First-principles data

- symmetric [1-210] tilt GB on the (30-31) plane in hcp Ti: r2SCAN (remark: not checked against measurements) work of cleaving the perfect crystal on the boundary's planes 4.23 J/m²